tetragonal WTeO₆ (P4/mbm) by r²SCAN (remark: doubtful: it includes the strain energy of another functional's geometry) -> E_form -1.58 eV/atom
SnO, isolated sheet, uniaxial strain of +1.2% parallel to the shortest primitive vector by PET-OMAD-S (machine-learned potential) -> minimum optical phonon frequency ω_min at the Γ point (imaginary modes negative) 108.8 cm-1